Simulation summary

Within PBEsol on HSE06 geometries, a gallium-site vacancy next to indium-site tungsten in InGaZnO4 [P2/m] (Ga and Zn ordered in rows, charge +2, spin 1, on the In site with 6 O at a mean 2.19 Å, about C1 symmetry, nucleus: W with 7 O at 1.79 to 2.44 Å, part of the defect, 4.5 Å from the atom with the most spin) (remark: transition-metal guests' couplings missed their lab check; the isotropic part lacks core polarization) is found to have an anisotropic ¹⁸³W hyperfine coupling constant b (A∥ = a + 2b) of 0.02 MHz.